Computed values

V4Co3Ru (Im-3m) / DFT (r2SCAN) (remark: doubtful: the cells may be in different spin or electronic states, so their differences needn't come from the stated change) / VRu–VCo mixing energy (Pm-3m endmembers as reference) -3.272 meV atom⁻¹
V2CoRu (P4/mmm) / hybrid DFT (HSE06) (remark: doubtful: the cells may be in different spin or electronic states, so their differences needn't come from the stated change) / VRu–VCo mixing energy (Pm-3m endmembers as reference) -53.85 meV atom⁻¹